Computed values

r2SCAN predicts that CdGaSbSe [R3m, no. 160] ((0001) plane strained biaxially by -1%) has a V/N of 28.5 Å³ per atom.
r2SCAN predicts that Sc<sub>3</sub>Zn<sub>2</sub>Ga [P-3m1, no. 164] ((0001) plane strained biaxially by -1.6%) has a V/N of 18.0 Å³ per atom.
PET-OMAD-S (machine-learned potential) gives Pt<sub>2</sub>Cu<sub>5</sub>Ni [I4/mmm, no. 139] ((100) plane strained biaxially by +1%) a ΔE vs. the undeformed cell of 2.316 meV per atom and an average in-plane stress (σ<sub>xx</sub> + σ<sub>yy</sub>)/2 (tensile > 0) of 3.024 GPa.
PBEsol predicts that Ba<sub>4</sub>P<sub>2</sub>FBr [P2/m, no. 10] has a Debye temperature from elastic constants of 182.0 K.
PBEsol+DMFT gives Sc<sub>2</sub>HfPd [P4/mmm, no. 123] (at the lattice parameters of Sc<sub>2</sub>HfCu) a maximum dynamically screened moment of a d shell in the paramagnetic state of 0.016 Bohr magnetons, a largest instantaneous d-shell magnetic moment of 0.743 Bohr magnetons and an effective mass enhancement of 1.003.
LDA predicts that Si<sub>3</sub>C [Imm2, no. 44] ((001) plane strained biaxially by -3%) has a DOS near E<sub>F</sub> (about ±0.2 eV) of 0.209 states/eV per atom, a ΔE vs. the undeformed cell of 16.99 meV per atom and an average in-plane stress (σ<sub>xx</sub> + σ<sub>yy</sub>)/2 (tensile > 0) of -6.380 GPa.
HSE06 predicts that MgAgAs [P4/nmm, no. 129] has an enthalpy of formation of -0.37 eV/atom.
PBEsol predicts that PtCuS<sub>2</sub> [Pmna, no. 53] (remark: without LO-TO splitting) has an ω<sub>max</sub>(Γ) of 433 cm-1.
HSE06 gives NbRh3Ga2 [P4/mmm] a lowest optical phonon frequency at Γ (imaginary shown as negative) of 95.05 cm-1.
HSE06+BSE gives ZnCdH<sub>2</sub>O<sub>2</sub>F<sub>2</sub> [Pm, no. 6] an index of refraction at 589 nm (excitons included) of 1.753.
SevenNet-l3i5+D3(BJ) (machine-learned potential) gives Cs<sub>2</sub>LiAlCl<sub>6</sub> [Fm-3m, no. 225] (pressurized to 1.5 GPa) a V/N of 24.0 Å³ per atom.
r2SCAN+SOC predicts that Cu<sub>3</sub>Zn [P4/mmm, no. 123] has a DOS near E<sub>F</sub> (about ±0.2 eV) of 0.280 states/eV per atom and a mean Fermi velocity ⟨v<sub>F</sub>⟩ of 10.02 10⁵ m/s.
r2SCAN predicts that Pd<sub>2</sub>AgCu<sub>3</sub> [P4/mmm, no. 123] has a lattice constant a of 3.020 Å, a cell length c of 8.930 Å, a density of 10.43 g/cm3 and an average distance from each atom to its closest neighbor of 2.586 Å.
HSEsol gives BeZn<sub>2</sub>Te<sub>3</sub> [P3m1, no. 156] (pressurized to 0.5 GPa) (remark: without LO-TO splitting) an ω<sub>max</sub>(Γ) of 485 cm-1.
GFN1-xTB (tight binding) gives B<sub>3</sub>N<sub>2</sub>P [Imm2, no. 44] ((100) plane strained biaxially by +3.6%) a V/N of 8.3 Å³ per atom.
WC gives Sr<sub>2</sub>AuAs [Fm-3m, no. 225] (remark: without LO-TO splitting) an ω<sub>max</sub>(Γ) of 133 cm-1.
HSE06 gives Pb<sub>2</sub>ScNbO<sub>6</sub> (PSN) [R-3, no. 148] a V/N of 13.3 Å³ per atom.
PET-OMat-S (machine-learned potential) predicts that SbGeSi6 [R3] has a lowest optical phonon frequency at Γ (imaginary shown as negative) of 79.20 cm-1.
TM gives Pt4Si [I4/m] a V/N of 14.8 Å³ per atom.
PBEsol predicts that In<sub>4</sub>PAs<sub>2</sub>Sb [Pmm2, no. 25] has a Debye temperature from elastic constants of 234.9 K.
LDA predicts that V3Cu [Pm-3n] (remark: doubtful; without LO-TO splitting) has an ω<sub>max</sub>(Γ) of 294 cm-1.
r2SCAN gives W<sub>2</sub>SO<sub>5</sub> [P4mm, no. 99] ((110) plane strained biaxially by +0.5%) (remark: without LO-TO splitting) an ω<sub>max</sub>(Γ) of 1053 cm-1.
SevenNet-l3i5 (machine-learned potential) predicts that ZnSnCl<sub>6</sub> [R-3, no. 148] has a bulk modulus of 29 GPa.
r2SCAN predicts that Sr<sub>3</sub>InPO<sub>3</sub> [P6<sub>3</sub>/mmc, no. 194] has a density of 3.891 g/cm3, an average distance from each atom to its closest neighbor of 2.330 Å, a lattice constant a of 6.082 Å, a cell length c of 12.16 Å and a mean distance between the indium site and the 3 closest atoms of 1.947 Å.